DFT results

formula & space group & method & Mn 3d contribution to N(E$_{F}$) in states per eV per Mn atom & Au 5d contribution to N(E$_{F}$) in states per eV per Au atom \\
\hline
MgMnAu$_{2}$ & P4/mmm & r²SCAN & 0.36 & 0.058 \\